When La3Fe2Ge2 [Immm] is calculated with HSE06 hybrid DFT, the formation energy per atom is -0.03 eV atom⁻¹.
When ordered AuTe0.5S0.5 [Cmc21] is calculated with optPBE-vdW (remark: doubtful: it relaxed to a cell whose proportions differ from the given one's by over 8%), the formation energy per atom is 0.03 eV atom⁻¹.
When C18H12CuS12 [P-1] is calculated with optB88-vdW (remark: doubtful: it includes the strain energy of another functional's geometry), the formation energy per atom is 0.02 eV atom⁻¹.
When Fe2NiSn [P4/mmm] is calculated with HSE06 hybrid DFT, the formation energy per atom is -0.10 eV atom⁻¹.
We ran DFT (PBEsol) on Ni9GaGe2 [I4/mmm] (I4/mmm order with 67% unlike pairs) and found that its formation energy per atom is -0.34 eV atom⁻¹.
We ran r2SCAN meta-GGA on Ca5MgSe6 [P-62m] and found that its formation energy per atom is -2.03 eV atom⁻¹.
We ran DFT (PBEsol) on Sr2Au6In [Fm-3m] and found that its formation energy per atom is -0.47 eV atom⁻¹.
We ran r2SCAN meta-GGA on Zr3Ti3Sn2 [P-6m2] and found that its formation energy per atom is -0.31 eV atom⁻¹.